## Si migration along the Si⁰-Si³⁺-O path at the Si(111)/SiO₂ interface (model A, entry 1, Si-Si bond length 2.34 Å, Si-O-Si bond angle 117°)
PET-MAD (a learned potential) results
formation energy relative to the atom in crystalline Si: 1.57 eV
migration barrier: 2.23 eV

## P hopping along Si⁰-Si¹⁺-O at a thick Si(001)/SiO2 interface, model D (entry 38: Si-Si 2.33 Å, Si-O-Si 145°) at -3.0% strain
PET-MAD (a learned potential) results
formation energy relative to the atom in crystalline Si: 3.18 eV
energy change in the hop: -0.309 eV

## Si(001)/SiO₂ interface (model A, ε = +1.0%) with Ge hopping via O-Ge_Si-O around site 1 (Ge substituting for Si⁴⁺, θ(Si-O-Si) = 118°, 132°)
PET-MAD (a learned potential) results
formation energy relative to the atom in crystalline Si: 3.04 eV
energy change in the hop: -0.626 eV

## Sb hop in model C, entry 30 (thick Si(001)/SiO₂ interface, path Si(0)-Si(+2)-O, r(Si-Si) = 2.33 Å, θ(Si-O-Si) = 141°)
r²SCAN (CP2K, on a learned potential's structure) results
formation energy relative to the atom in crystalline Si: 3.07 eV
energy change in the hop: -0.620 eV